Ti4CSb2P (space group P-3m1); r²SCAN (remark: doubtful); resistivity at 300 K 70.9 μΩ cm
W2Mo2Ir3Pt (space group Cmm2); GGA-PBEsol; resistivity at 300 K 10.9 μΩ cm
body-centered cubic elemental potassium, -2% equibiaxial strain in (001); r²SCAN; resistivity at 300 K 3.5 μΩ cm [experiment: unstrained K (bcc, Im-3m): resistivity 6.1 μΩ cm (273 K)]
Mg2ZrIn (space group P4/mmm); r²SCAN; resistivity at 300 K 17.1 μΩ cm
Ti2AlC MAX phase; GGA-PBEsol; resistivity at 300 K 11.2 μΩ cm [experiment: resistivity 23 μΩ cm (300 K)]
LaPt4Zn2 (space group I4/mmm); GGA-PBEsol; resistivity at 300 K 28.8 μΩ cm
rock-salt zirconium(III) nitride, +1.5% equibiaxial strain in (111); r²SCAN; resistivity at 300 K 15.9 μΩ cm [experiment: unstrained ZrN (NaCl type, Fm-3m): resistivity 13.6 μΩ cm (298 K)]
PdRh2Zn (space group I-4m2); GGA-PBEsol; resistivity at 300 K 30.6 μΩ cm
IrRh3 (space group I4/mmm); GGA-PBEsol; resistivity at 300 K 5.7 μΩ cm
Ag2Pd3Sn2 (space group R3m); GGA-PBEsol; resistivity at 300 K 10.7 μΩ cm
Nb6MoRh (space group Cmmm); GGA-PBEsol; resistivity at 300 K 11.4 μΩ cm
Ba2Li (space group I4/mcm); GGA-PBEsol (remark: doubtful); resistivity at 300 K 170.2 μΩ cm
MoZn6 (space group Fm-3m); GGA-PBEsol; resistivity at 300 K 53.1 μΩ cm
MgZrAg (space group P6_3/mmc); GGA-PBEsol; resistivity at 300 K 38.1 μΩ cm
Ti4AlC2As (space group P-6m2); GGA-PBEsol; resistivity at 300 K 35.6 μΩ cm
Y3Ru2Ga (space group P4/mmm); GGA-PBEsol; resistivity at 300 K 13.3 μΩ cm